r2SCAN+rVV10 run on Ti2N2ICl [#13] finished: shear modulus = 23 GPa, Young's modulus (Y) = 58 GPa
r2SCAN+U run on BiFeO3 [P31c] finished: shear modulus = 28.9 GPa, Young's modulus (Y) = 78 GPa
DFT (r2SCAN) run on TiCuSiH [#129] finished: shear modulus = 86 GPa, Young's modulus (Y) = 218 GPa
DFT (r2SCAN) run on KLiBeF4 [#173] finished: shear modulus = 18.5 GPa, Young's modulus (Y) = 48 GPa
DFT (PBE) run on TmAu3 [Cmcm] finished: shear modulus = 26.4 GPa, Young's modulus (Y) = 73 GPa
DFT (PBE) run on Ni9Ga [Amm2] finished: shear modulus = 68 GPa, Young's modulus (Y) = 182 GPa
DFT (r2SCAN) run on YReIr [#74], no spin finished: shear modulus = 67 GPa, Young's modulus (Y) = 183 GPa
DFT (r2SCAN) run on ScZr2P3 [#164] finished: shear modulus = 81 GPa, Young's modulus (Y) = 200 GPa